[DFT (r2SCAN)] Ca2PF in Pmmn: volume = 21 Å³ per atom
[DFT (r2SCAN)] Mg4SrBa8H in I4/m, No. 87: volume = 45 Å³ per atom
[r2SCAN+rVV10] Pu3Cs2Se6 in C2/m, No. 12: volume = 36 Å³ per atom
[DFT (r2SCAN)] Ta2TiGe2 in P4/mbm, No. 127: volume = 16 Å³ per atom
[r2SCAN+rVV10] AgTl5Br2Cl4 in Amm2, No. 38: volume = 33 Å³ per atom
[DFT (r2SCAN)] G-phase Ni16Hf6Si7: volume = 13 Å³ per atom
[DFT (r2SCAN)] ReRb2F7 in C2/c, No. 15: volume = 17 Å³ per atom
[DFT (r2SCAN)] ZrTiNi in Pnma: volume = 17 Å³ per atom